Calculated properties

r2SCAN meta-GGA predicts that GdScCu4 [Pmna] has a magnetic moment of 1.25 Bohr magnetons per atom.